Simulation summary

Task: estimate the HSE06 on r2SCAN geometries result for ordered C-for-Si substitution (1 per 16 Si sites) in Si [Fd-3m, cubic] (F-43m Si15C cell, zero net charge, [111] tensile loading, transverse and shear stresses relaxed) (remark: the structure may change to another form before the highest stress; on a coarse k-mesh that may miss the band edges).
Answer: HOMO–LUMO gap at the maximum r2SCAN stress (zero if the dopant introduces carriers) 0.10 eV

Q: What does RPBE//rev-vdW-DF2 give for RuH(PF2)2(a) → RuH(PF2)(a) + PF2(a) on the ruthenium (0001) surface (remark: an earlier saddle may be higher)?
A: The activation barrier relative to the adsorbed reactant is 0.41 eV.

Q: What does rev-vdW-DF2//r2SCAN+rVV10 give for MeNH2 adsorbed on fluorinated α-Al2O3(0001), with 15.3 bridging F per nm² (0.73 intact molecules per nm²) (remark: not checked against measurements)?
A: The energy of adsorption, negative when adsorption is favorable is -0.23 eV.

Task: estimate the ωB97M-V//r2SCAN+rVV10 result for H2O2 on the fluorinated (001) surface of monoclinic HfO2 carrying 7.6 bridging F atoms per nm² (0.95 intact molecules per nm²) (remark: not checked against measurements; one of several forms of this termination; the surface is metastable, as it has a lower form).
Answer: energy of adsorption, negative when adsorption is favorable -1.49 eV

Q: What does r2SCAN+rVV10//rev-vdW-DF2 give for the Zn(C2H5)(acac)/Cu(111) adsorption system (acac: acetylacetonate) (remark: the same calculation in rev-vdW-DF2 missed its lab check on binding energies)?
A: The ΔG_ads (harmonic approximation, 200 °C, 10 Pa) is -0.31 eV, the ΔG_ads (harmonic approximation, 300 °C, 10 Pa) is -0.03 eV and the ΔG_ads (harmonic approximation, 400 °C, 10 Pa) is 0.24 eV.

Q: What does DD-r2SCAN + one-dimensional multiphonon theory with HSE06 coupling give for the Y(Si) defect in β-Si3N4 [P6_3/m, hexagonal] (N↑ − N↓ equivalent to 1 μB at q = 0 and 0 μB at q = -1) (remark: from an extrapolated curve; near or past the s-wave limit, so it only shows fast capture; such values missed their lab check badly, and real capture can be far faster)?
A: The hole-capture cross section of the -1 charge state at room temperature, direct multiphonon process is 3.5e-14 cm².

Q: What does PBEsol ΔSCF on r2SCAN+rVV10 geometries give for a surface O atom (bonded to 2 In, and to Si of the adsorbate; level with the adsorbate-free surface's top heavy atom) beside the adsorbed product of the step O-H* + SiMe3(NMe2) → O-SiMe3* + HNMe2 on hydroxylated (111) surface of bixbyite-type In2O3 with a bridging OH coverage of 3.4 nm⁻² (θ = 0.56 nm⁻²) (remark: its lab check passed, but had no case like this; the product may have lower forms)?
A: The O 1s core-electron binding energy (CEBE) from the adsorbate-free substrate's vacuum level on a scale anchored to one measured line is 534.63 eV and the ΔEB(O 1s) relative to the substrate line is 0.58 eV.

Task: estimate the r2SCAN with semicore states result for an In atom (bonded to 6 O at 2.15 to 2.27 Å) in amorphous In-Zn oxide (In:Zn = 5:1) (defect-free, quenched sample 2) (remark: such values missed their lab check, which had only other elements; a learned potential made the glass).
Answer: nuclear quadrupole interaction constant C_Q(¹¹⁵In) 169 MHz

Q: What does r2SCAN with a full core hole give for an O atom (neighbours Zn at 1.90 Å (which has 4 O), Ga at 1.95 Å (5 O), Zn at 1.98 Å (4 O), In at 2.32 Å (6 O)) in low-density amorphous InGaZnO4 (5.53 g/cm³) (undefected host, quenched structure no. 1, broadening width 1 eV, energies corrected to reproduce the experimental peak in ZnO) (remark: such values missed their lab check; a learned potential made the glass)?
A: The O K-edge absorption onset at a cross section of 0.25 Mb is 532.48 eV, the intensity-weighted mean energy of the O K-edge absorption (528–548 eV) is 538.70 eV, the energy position of peak 1 of 3 in the O K-edge X-ray absorption near-edge structure is 534.5 eV, the O K-edge XAS peak position (peak 2 of 3) is 538.9 eV and the hν at O K-edge XAS peak 3 of 3 is 545.8 eV.

Q: What does ωB97M-V//ωB97X-D3(BJ) give for gaseous SnCl(NH2) (name: amidochlorotin)?
A: The Sn(5p) character of the attached electron's orbital at the anion's equilibrium geometry is 93 %, the Cl(3p) character of the attached electron's orbital at the anion's equilibrium geometry is 5 % and the RMS radius of the excess-electron orbital in the relaxed anion is 2.1 Å.

Q: What does r2SCAN ΔSCF on r2SCAN+rVV10 geometries give for a C atom (in C9H23Al2O2; bonded to 3 H and C; one of 4 alike) of the adsorbed product of the step O-SiMe3* + [AlMe2(OiPr)]2 → O-Al2Me3(OiPr)2* + SiMe4 (earlier: SiMe3(NMe2) binds at O-H and loses NMe2 as HNMe2) on α-cristobalite SiO2(101) with 4.9 single silanols per nm² (coverage 0.61 per nm²) (remark: not checked against measurements; the product may have lower forms)?
A: The core-level C 1s binding-energy shift (relative to C bonded to 3 H and C in gaseous [AlMe2(OiPr)]2) is -0.31 eV, the initial-state part of the C 1s shift (relative to C bonded to 3 H and C in gaseous [AlMe2(OiPr)]2) is 0.27 eV and the final-state (screening) part of the C 1s shift (relative to C bonded to 3 H and C in gaseous [AlMe2(OiPr)]2) is -0.58 eV.

Q: What does ωB97M-V//ωB97X-D3(BJ) give for dissociative electron attachment to gas-phase GeClBr yielding GeBr⁻ + Cl (remark: not checked against measurements)?
A: The thermochemical onset at 0 K is 2.70 eV.

Q: What does transition-state theory on rev-vdW-DF2//r2SCAN+rVV10 give for tetrakis(dimethylamido)zirconium adsorbed on a full inhibitor layer of bis(dimethylamino)dimethylsilane (bound by SiMe2(NMe2)2 → SiC4H12N* + C2H6N*; 1.1 per nm²) on bare TiN(100) (1.78 nm² cell) (remark: not checked against measurements; with estimated vibrations)?
A: The 150 °C rate constant for desorption as the intact molecule, as log10(k/s⁻¹) is 12.0.

Task: estimate the PBEsol on r2SCAN geometries result for the Al(Si) defect in Ti5Si3 [P6_3/mcm, hexagonal] (chemical-potential range limited by precipitation of the pure elements or by vacancies forming spontaneously, without other compounds as competing phases) (remark: not checked against measurements).
Answer: Al impurity formation energy in the Ti-rich limit, referenced to bulk Al -0.67 eV and Al impurity formation energy in the Si-rich limit, referenced to bulk Al 1.57 eV

Task: estimate the HISS result for Ni on Al's site in wurtzite AlN [P63mc] (net spin 2 μB at charge +1 and 3 μB at charge 0) (remark: such values missed their lab check).
Answer: 0 K emission peak width (FWHM) for capture of a CBM electron by the +1 charge state 0.52 eV

Task: estimate the r2SCAN with HSE06 band edges result for the Pd(Si) defect in GeSi3 [P-4m2, tetragonal] (ordered alloy, 1c site with 4 Si nearest neighbors at an average distance of 2.36 Å) (remark: this method missed its lab check).
Answer: lower end of the stable charge-state range -1 e